Crystal  Symmetry  Functional  Result
orthorhombic Pd$_5$IrMg$_6$  Cmmm  DFT-r2SCAN  ħω_p 5.44 eV; root mean square (RMS) electron velocity on the Fermi surface 7.60 ×10⁵ m/s; resistivity–mean free path product (ρλ) 14.3 ×10⁻¹⁶ Ω m²; minimum plasma frequency 4.99 eV; maximum plasma frequency 5.74 eV; resistivity–mean free path product along the best axis 13.1 ×10⁻¹⁶ Ω m²
rhombohedral Pt$_7$Ca$_2$  R$\bar{3}$m  DFT-r2SCAN  ħω_p 3.70 eV; root mean square (RMS) electron velocity on the Fermi surface 4.59 ×10⁵ m/s; resistivity–mean free path product (ρλ) 17.8 ×10⁻¹⁶ Ω m²; minimum plasma frequency 2.84 eV; maximum plasma frequency 4.06 eV; resistivity–mean free path product along the best axis 15.2 ×10⁻¹⁶ Ω m²
MgInSn4  C2/m  DFT-r2SCAN  ħω_p 7.37 eV; root mean square (RMS) electron velocity on the Fermi surface 10.9 ×10⁵ m/s; resistivity–mean free path product (ρλ) 10.5 ×10⁻¹⁶ Ω m²; minimum plasma frequency 6.49 eV; maximum plasma frequency 7.84 eV; resistivity–mean free path product along the best axis 9.38 ×10⁻¹⁶ Ω m²
hexagonal Bi$_2$Zr$_6$Hf  P$\bar{6}$2m  DFT-r2SCAN  ħω_p 1.42 eV; root mean square (RMS) electron velocity on the Fermi surface 1.94 ×10⁵ m/s; resistivity–mean free path product (ρλ) 53.7 ×10⁻¹⁶ Ω m²; minimum plasma frequency 1.32 eV; maximum plasma frequency 1.59 eV; resistivity–mean free path product along the best axis 43.4 ×10⁻¹⁶ Ω m²
orthorhombic Sc$_5$SbSe$_4$  Immm  DFT-r2SCAN  ħω_p 4.59 eV; root mean square (RMS) electron velocity on the Fermi surface 5.53 ×10⁵ m/s; resistivity–mean free path product (ρλ) 13.6 ×10⁻¹⁶ Ω m²; minimum plasma frequency 3.96 eV; maximum plasma frequency 5.16 eV; resistivity–mean free path product along the best axis 11.2 ×10⁻¹⁶ Ω m²
tetragonal Pd$_9$Mg$_2$Sc  P4/mmm  DFT-r2SCAN  ħω_p 4.68 eV; root mean square (RMS) electron velocity on the Fermi surface 3.60 ×10⁵ m/s; resistivity–mean free path product (ρλ) 9.95 ×10⁻¹⁶ Ω m²; minimum plasma frequency 4.42 eV; maximum plasma frequency 4.81 eV; resistivity–mean free path product along the best axis 9.74 ×10⁻¹⁶ Ω m²
SrLa2Sn2  P4/mbm  DFT-r2SCAN  ħω_p 1.37 eV; root mean square (RMS) electron velocity on the Fermi surface 2.75 ×10⁵ m/s; resistivity–mean free path product (ρλ) 78.4 ×10⁻¹⁶ Ω m²; minimum plasma frequency 0.98 eV; maximum plasma frequency 1.94 eV; resistivity–mean free path product along the best axis 41.7 ×10⁻¹⁶ Ω m²
trigonal Ru$_2$AgBa$_3$O$_9$  P$\bar{3}$m1  DFT-r2SCAN  ħω_p 1.11 eV; root mean square (RMS) electron velocity on the Fermi surface 1.20 ×10⁵ m/s; resistivity–mean free path product (ρλ) 53.2 ×10⁻¹⁶ Ω m²; minimum plasma frequency 0.22 eV; maximum plasma frequency 1.35 eV; resistivity–mean free path product along the best axis 36.1 ×10⁻¹⁶ Ω m²
trigonal RhBiCaO$_6$  P$\bar{3}$1c  DFT-r2SCAN  ħω_p 1.08 eV; root mean square (RMS) electron velocity on the Fermi surface 1.75 ×10⁵ m/s; resistivity–mean free path product (ρλ) 81.8 ×10⁻¹⁶ Ω m²; minimum plasma frequency 0.05 eV; maximum plasma frequency 1.32 eV; resistivity–mean free path product along the best axis 54.6 ×10⁻¹⁶ Ω m²
rhombohedral Pd$_6$Mg$_8$Sc  R$\bar{3}$  DFT-r2SCAN  ħω_p 4.46 eV; root mean square (RMS) electron velocity on the Fermi surface 6.32 ×10⁵ m/s; resistivity–mean free path product (ρλ) 16.4 ×10⁻¹⁶ Ω m²; minimum plasma frequency 4.29 eV; maximum plasma frequency 4.79 eV; resistivity–mean free path product along the best axis 14.5 ×10⁻¹⁶ Ω m²
orthorhombic Cu$_6$YLa$_5$  Immm  DFT-r2SCAN  ħω_p 4.14 eV; root mean square (RMS) electron velocity on the Fermi surface 4.87 ×10⁵ m/s; resistivity–mean free path product (ρλ) 14.7 ×10⁻¹⁶ Ω m²; minimum plasma frequency 4.01 eV; maximum plasma frequency 4.29 eV; resistivity–mean free path product along the best axis 13.6 ×10⁻¹⁶ Ω m²
tetragonal Co$_2$Zr$_2$Hf  P4/mbm  DFT-r2SCAN  ħω_p 2.63 eV; root mean square (RMS) electron velocity on the Fermi surface 1.98 ×10⁵ m/s; resistivity–mean free path product (ρλ) 15.3 ×10⁻¹⁶ Ω m²; minimum plasma frequency 2.06 eV; maximum plasma frequency 3.51 eV; resistivity–mean free path product along the best axis 8.86 ×10⁻¹⁶ Ω m²
orthorhombic CuPt$_3$Ba$_4$  Pmm2  DFT-r2SCAN  ħω_p 2.93 eV; root mean square (RMS) electron velocity on the Fermi surface 5.62 ×10⁵ m/s; resistivity–mean free path product (ρλ) 34.0 ×10⁻¹⁶ Ω m²; minimum plasma frequency 2.32 eV; maximum plasma frequency 3.47 eV; resistivity–mean free path product along the best axis 26.1 ×10⁻¹⁶ Ω m²
tetragonal PtPdMgSc  P4mm  DFT-r2SCAN  ħω_p 6.16 eV; root mean square (RMS) electron velocity on the Fermi surface 7.78 ×10⁵ m/s; resistivity–mean free path product (ρλ) 10.7 ×10⁻¹⁶ Ω m²
monoclinic Pt$_4$BaGe  C2/m  DFT-r2SCAN  ħω_p 2.21 eV; root mean square (RMS) electron velocity on the Fermi surface 3.40 ×10⁵ m/s; resistivity–mean free path product (ρλ) 37.0 ×10⁻¹⁶ Ω m²; minimum plasma frequency 1.31 eV; maximum plasma frequency 2.63 eV; resistivity–mean free path product along the best axis 28.7 ×10⁻¹⁶ Ω m²
Ta2VRu3  Cmmm  DFT-r2SCAN  ħω_p 4.48 eV; root mean square (RMS) electron velocity on the Fermi surface 3.68 ×10⁵ m/s; resistivity–mean free path product (ρλ) 9.79 ×10⁻¹⁶ Ω m²; minimum plasma frequency 2.63 eV; maximum plasma frequency 5.27 eV; resistivity–mean free path product along the best axis 6.88 ×10⁻¹⁶ Ω m²
monoclinic MoV$_3$Se$_8$  Pm  r2SCAN+rVV10  ħω_p 0.88 eV; root mean square (RMS) electron velocity on the Fermi surface 2.47 ×10⁵ m/s; resistivity–mean free path product (ρλ) 161 ×10⁻¹⁶ Ω m²; minimum plasma frequency 0.22 eV; maximum plasma frequency 1.09 eV; resistivity–mean free path product along the best axis 108 ×10⁻¹⁶ Ω m²
Nd2Zn3Ge6  Cmcm  DFT-r2SCAN  ħω_p 2.88 eV; root mean square (RMS) electron velocity on the Fermi surface 5.49 ×10⁵ m/s; resistivity–mean free path product (ρλ) 35.9 ×10⁻¹⁶ Ω m²; minimum plasma frequency 1.65 eV; maximum plasma frequency 3.45 eV; resistivity–mean free path product along the best axis 26.6 ×10⁻¹⁶ Ω m²
Ru2IrO6  P321  DFT-r2SCAN  ħω_p 0.96 eV; root mean square (RMS) electron velocity on the Fermi surface 1.12 ×10⁵ m/s; resistivity–mean free path product (ρλ) 65.7 ×10⁻¹⁶ Ω m²; minimum plasma frequency 0.88 eV; maximum plasma frequency 1.09 eV; resistivity–mean free path product along the best axis 50.9 ×10⁻¹⁶ Ω m²
BaSn4  I4/mmm  DFT-r2SCAN  ħω_p 5.68 eV; root mean square (RMS) electron velocity on the Fermi surface 9.73 ×10⁵ m/s; resistivity–mean free path product (ρλ) 15.6 ×10⁻¹⁶ Ω m²; minimum plasma frequency 1.81 eV; maximum plasma frequency 6.83 eV; resistivity–mean free path product along the best axis 11.0 ×10⁻¹⁶ Ω m²
orthorhombic Au$_3$Si  Pmmn  DFT-r2SCAN  ħω_p 5.52 eV; root mean square (RMS) electron velocity on the Fermi surface 9.01 ×10⁵ m/s; resistivity–mean free path product (ρλ) 15.0 ×10⁻¹⁶ Ω m²; minimum plasma frequency 4.84 eV; maximum plasma frequency 6.22 eV; resistivity–mean free path product along the best axis 12.5 ×10⁻¹⁶ Ω m²
NdIrP  I41md  DFT-r2SCAN  ħω_p 3.46 eV; root mean square (RMS) electron velocity on the Fermi surface 4.15 ×10⁵ m/s; resistivity–mean free path product (ρλ) 17.9 ×10⁻¹⁶ Ω m²; minimum plasma frequency 3.14 eV; maximum plasma frequency 3.61 eV; resistivity–mean free path product along the best axis 16.1 ×10⁻¹⁶ Ω m²
orthorhombic RuTiO$_4$  Cmmm  DFT-r2SCAN  ħω_p 0.53 eV; root mean square (RMS) electron velocity on the Fermi surface 1.21 ×10⁵ m/s; resistivity–mean free path product (ρλ) 232 ×10⁻¹⁶ Ω m²; minimum plasma frequency 0.37 eV; maximum plasma frequency 0.61 eV; resistivity–mean free path product along the best axis 173 ×10⁻¹⁶ Ω m²
Pt2AlO6  Pnnm  DFT-r2SCAN  ħω_p 1.47 eV; root mean square (RMS) electron velocity on the Fermi surface 1.42 ×10⁵ m/s; resistivity–mean free path product (ρλ) 34.1 ×10⁻¹⁶ Ω m²; minimum plasma frequency 1.39 eV; maximum plasma frequency 1.61 eV; resistivity–mean free path product along the best axis 28.0 ×10⁻¹⁶ Ω m²